DFT results

Formula; Symmetry; Functional; Remark; Magnetic moment [μB/atom]
RbCuHfTe₃; Cmcm; r²SCAN+rVV10; -; 0.00
Ba₃ZrNb₂O₉; P6₃/mmc; HSE06; -; 0.00
Ni₂Ir; I4/mmm; r2SCAN; -; 0.76
Li2ZrBr6; P-31m; r²SCAN+rVV10; -; 0.00
Mg2Hg3Se5; I-4m2; r²SCAN+rVV10; -; 0.00
BaGaBi2; Cccm; r²SCAN+rVV10; -; 0.00
Sr2RhO4; I41/acd; r2SCAN; the magnetic order is undecided; 0.14
Mg₃CdS₄; Pmn2₁; r2SCAN; -; 0.00
MnGe₂Se₄; P1̄; r²SCAN+rVV10; -; 0.00
TaTe₄; P4/mcc; r²SCAN+rVV10; -; 0.00
Li2BaSiTe4; I-42m; HSE06+D3; -; 0.00
Lu₂O₃; Ia3̄; r2SCAN; -; 0.00
3R-MoSe₂; -; rev-vdW-DF2; -; 0.00
WIr₂; Pnma; r2SCAN; -; 0.00
Ag2CdSiS4; Pmn21; r²SCAN+rVV10; -; 0.00
CaNiSi₂O₆ clinopyroxene; -; r²SCAN+U+rVV10; -; 0.00
BaPtCuAl₅; Imm2; r2SCAN; -; 0.00
ZnMnGeO4; Pnma; HSE06; -; 0.00
Ga₃Nb₁₂BO₃₆; Cm; r²SCANh; -; 0.00
TiReB; Cmcm; r2SCAN; -; 0.00
RbAg3Te2; C2/m; HSE06+D3; -; 0.00
Sm₂V₂O₇; Fd3̄m; r²SCAN+U; 4f moments left out; 0.18
Ba₃PdAs₂; Pnma; r2SCAN; -; 0.00
CdAsS₃; C2/m; r²SCAN+rVV10; -; 0.00